formula  case  theory  remark  O K-edge absorption onset at a cross section of 0.25 Mb [eV]  center of gravity of the O K-edge absorption from 528 to 548 eV [eV]  O K-edge absorption peak energy (single peak) [eV]
amorphous In-Ga-Zn-O (In:Ga:Zn = 2:1:1)  O atom (neighbours Zn at 1.99 Å (which has 4 O), Zn at 2.04 Å (4 O), In at 2.11 Å (4 O), In at 2.23 Å (6 O)), defect-free quenched configuration #8, spectral broadening 1 eV, measured ZnO peak used as the energy calibration standard  r2SCAN with half a core hole  such values missed their lab check; a learned potential made the glass  532.18  538.25  535.4